DFT results

PBEsol+DMFT predicts that RuW₄Ta₅ (P4/mmm, No. 123) has a theoretical band gap of 0.00 eV. r2SCAN gives RuIr₃O₈ (Immm, No. 71) a lattice constant a of 6.297 Å, a lattice constant b of 6.342 Å, a lattice constant c of 6.344 Å, a density of 10.56 g/cm³ and a mean distance to the nearest neighbour of 1.953 Å.